First-principles data

[HSEsol] BiSbBr₂ in No. 12: mean atomic volume = 33.9 Å³/atom
[DFT-r2SCAN] Pt₂HfGa in No. 194: mean atomic volume = 17.0 Å³/atom